Calculated properties

PBEsol gives PbCdSeTe (11-20) (R3m) (8.5 Å thick film) a mean nearest-neighbor separation of 2.728 angstrom, a distance between the top and bottom atomic planes of the slab of 7.418 angstrom and a shortest interatomic distance of 2.645 angstrom.

PBEsol gives Ta2NbGe6 (001) (C222) (13.5 Å thick film) a mean nearest-neighbor separation of 2.611 angstrom, a distance between the top and bottom atomic planes of the slab of 11.64 angstrom and a shortest interatomic distance of 2.558 angstrom.

PBEsol gives rutile-type SiO2 (001) (4.0 Å thick film) a mean nearest-neighbor separation of 1.659 angstrom, a distance between the top and bottom atomic planes of the slab of 2.946 angstrom and a shortest interatomic distance of 1.632 angstrom.

PBE gives SrZnAlSi2 (11-20) (P3m1) (4.2 Å thick film) a mean nearest-neighbor separation of 2.589 angstrom, a distance between the top and bottom atomic planes of the slab of 2.393 angstrom and a shortest interatomic distance of 2.428 angstrom.